Computed values

compound; space group; system; functional; remark; ¹⁴N isotropic hyperfine coupling constant [MHz]; nitrogen-14 anisotropic hyperfine parameter (A∥ − a)/2 [MHz]; ¹⁴N quadrupole coupling constant e²qQ/h [MHz]; EFG asymmetry parameter η; Voronoi spin population of the atom [electrons]; net s-electron spin within the atom's projector augmented-wave sphere [electrons]
wurtzite AlN; P63mc; W-for-Al substitution, charge 0, spin 3/2, about Cs symmetry, nucleus: N with 3 Al at 1.86 to 1.88 Å and 1 W at 2.18 Å, 2.18 Å from the atom with the most spin; HSE06 hybrid DFT; the ground state is unsure; 7.68; 0.54; 0.22; 0.72; 0.145; 0.008